First-principles data

TiAl3-type Pd3In in I4/mmm, (101) surface, ending in Pd over In | r2SCAN meta-GGA | work function 4.36 eV
CaV₄O₆ (130) in Cmcm, half a layer of CaO termination above O | r2SCAN meta-GGA | work function 2.28 eV